DFT results

Zn$_2$Ti$_3$O$_8$ in P3 by r²SCAN -> volumetric mass density 3.72 g/cm³, E$_{hull}$ (compound itself excluded from the hull) 173 meV atom⁻¹, energy of cohesion 5.70 eV/atom; vs experiment: ZnTi1.5O4 (alloy, spinel, Fd-3m): density = 4.52 g/cm³ (X-ray density)
YCoMnO$_5$ in Pbam by r2SCAN+U -> volumetric mass density 5.47 g/cm³, E$_{hull}$ (compound itself excluded from the hull) 77 meV atom⁻¹